Within LDA, rutile titanium dioxide (remark: without LO-TO splitting) is found to have a highest zone-center phonon frequency of 816 cm⁻¹. In the lab, it shows a highest zone-centre phonon of 826 cm⁻¹ (rutile, single crystal, B2g mode).

Within PBEsol, Li2SnWO6 [P4/m] (remark: without LO-TO splitting) is found to have a highest zone-center phonon frequency of 862 cm⁻¹.

Within PBE, CaCuF3 [P2/m] (remark: without LO-TO splitting) is found to have a highest zone-center phonon frequency of 535 cm⁻¹.

Within r2SCAN, Na2PtO2 [Immm] (+0.5% uniaxial strain along [001]) (remark: without LO-TO splitting) is found to have a highest zone-center phonon frequency of 556 cm⁻¹.